First-principles data

| crystal | space group | system | lab value | theory | remark | result |
|---|---|---|---|---|---|---|
| triclinic GaAlAs$_2$ | P1 | neutral Ga interstitial (Ga$_{i}$), cell size N$_{atoms}$ = 36 | - | PBE+D3(BJ) | - | theoretical largest eigenvalue gap in the neighborhood of the Fermi level 0.518 eV; theoretical HOMO-LUMO gap 0.000 eV |
| monoclinic lead zirconate titanate 50/50 (Pb$_2$ZrTiO$_6$) | Cm | neutral Pb vacancy (V$_{Pb}$) (site 1 of 2), supercell size: 30 atoms, reference: pure elements | - | DFT-PBEsol | - | defect formation energy 4.51 eV |
| B2 IrAl | - | substitutional Fe on the Al site (Fe$_{Al}$), 1 in every 16 substituted | - | DFT-PBEsol | - | net spin magnetic moment per cell 4.074 Bohr magnetons; maximum local spin moment 3.078 Bohr magnetons |
| orthorhombic TaTi$_3$Si$_4$ | Pmmm | neutral Si vacancy (V$_{Si}$) (site 1 of 2), supercell size: 32 atoms, reference: pure elements | - | DFT-PBEsol | - | defect formation energy 2.29 eV |
| B2 MgRh (110) surface | - | 11.0-Å-thick slab | - | DFT (LDA) | doubtful | DOS within ~0.2 eV of E$_F$ 0.828 states/eV per atom |
| rhombohedral Sb | R-3m | As substituting for Sb, 1 in 32 | - | DFT-PBE | - | a-axis length 4.361 Å; cell length c 11.54 Å; average bond length at the dopant site (3 nearest neighbors) 2.771 Å; volume change per atom -0.878 % |
| sphalerite-type cadmium(II) telluride (110) surface | - | 11.7-Å-thick slab | CdTe (zinc blende, F-43m): electron affinity 4.3 eV | DFT-PBE | - | EA 4.05 eV |
| Hf3ZrN4 | C2/m | - | - | DFT-PBEsol | - | volume 11.5 Å3/atom |
| monoclinic BaSeS | Cc | substitutional Br on the S site (Br$_{S}$), 1 in every 8 substituted | - | DFT-PBEsol | doubtful: it includes the strain energy of another functional's geometry | substitution energy -0.66 eV |
| rhombohedral In$_5$As$_4$Sb (11-20) surface | R3m | 4.4-Å-thick slab | - | DFT (LDA) | - | ionization potential 5.14 eV |
| copper (Cu) | - | slab model of the (0001) surface, thickness: approx. 13 Å | - | DFT (LDA) | - | E$_{vac}$ − E$_F$ 5.09 eV |
| hexagonal WSiC$_2$ (11-20) surface | P6$_3$mc | 7.7-Å-thick slab | - | PW91 | - | E$_{vac}$ − E$_F$ 4.71 eV |